Computed values

crystal & symmetry & method & volume [Å³ per atom] \\
\hline
SrAuAs & P$\bar{6}$m2 & revTPSS & 24.7 \\